Calculations on Ru2Mo (space group C2/c, monoclinic) with PET-MAD-S 1.6 (machine-learned potential) yield a formation energy of 0.01 eV per atom. Calculations on SnSi4C7 (space group P-6) with PBE+D3 yield a theoretical smallest direct gap of 0.241 eV.